{"compound": "regular As-As bond with added H and OH near the interface of Al2O3 on As-terminated In0.5Ga0.5As(001)", "system": "1.2 Å into the In0.5Ga0.5As from interface 1, the upper As-terminated (001) face of In0.5Ga0.5As against Al2O3", "method": "r²SCAN", "remark": "one site in one model; a lower structure may be missing; includes a wider rearrangement of the stack; not checked against measurements", "passivation reaction energy (negative if exothermic) exchanging atoms with H2 molecules and O2 molecules (Fermi level at mid-gap of In0.5Ga0.5As) [eV]": -3.80, "passivation reaction energy (negative if exothermic) from H2O (Fermi level at mid-gap of In0.5Ga0.5As) [eV]": -1.32}
{"compound": "a regular Si-Si bond with added H and OH near the interface of SiO2 on Si(001)", "system": "0.2 Å into the amorphous SiO2 from interface 2", "method": "r²SCAN", "remark": "one site in one model; a lower structure may be missing; its depth differs with its charge; not checked against measurements", "passivation reaction energy (negative if exothermic) exchanging atoms with H2 molecules and O2 molecules (Fermi level at mid-gap of Si) [eV]": -2.89, "passivation reaction energy (negative if exothermic) from H2O (Fermi level at mid-gap of Si) [eV]": -0.41}